DFT results

r2SCAN run on HfTiW14 (space group Cmmm) finished: N(EF) with SOC = 0.37 per eV per atom, cohesive energy including spin-orbit coupling = 7.32 eV atom⁻¹